{"compound": "underdense amorphous InGaZnO₄ of density 5.24 g/cm³", "system": "O atom (neighbours Zn at 1.81 Å (which has 3 O), Ga at 1.84 Å (4 O), In at 2.07 Å (4 O); 2.31 Å from the defect) at an O vacancy (charge +2; the missing O was bonded to 2 In and 2 Zn; nearest metals In at 2.4 Å, Zn at 2.4 Å, Zn at 2.5 Å, In at 2.7 Å and Ga at 3.4 Å)", "method": "r2SCAN", "remark": "not checked against measurements; a learned potential made the glass; without the cell's charged background, about 0.2 eV higher per unit of positive charge; with the core hole its sign may differ", "initial-state ΔBE(O 1s) vs. the O mean in the defect-free film [eV]": 0.75, "defect-induced initial-state shift in the O 1s binding energy of the same atom [eV]": 0.88}
{"compound": "C at the [1-10]-tilt Σ11 (113) symmetric grain boundary in fcc Cu", "system": "interstitial, 1.18 solute atoms/nm²", "method": "r2SCAN + Landauer transport", "remark": "this method missed its lab check on pure metals' clean boundaries", "additional specific resistance due to the solute [fΩ m²]": 0.145, "AR [fΩ m²]": 0.210, "mean probability of electron backscattering at the interface [%]": 19.2, "G/A (Landauer) [×10¹⁵ S/m²]": 0.9165}